First-principles data

Compound  System  Method  Remark  Local magnetic moment on the Bi atom from Hirshfeld partitioning [μ_B]  Total magnetization [μ_B]
single Bi adatom on a free-standing pristine 1T-ZrS2 monolayer  at the lowest-energy site  r²SCAN+rVV10  the spin state depends on the k-mesh  1.80  3